orthorhombic gallium tantalate(010) (#60), 17.4 Å thick by PBEsol => EA 4.03 eV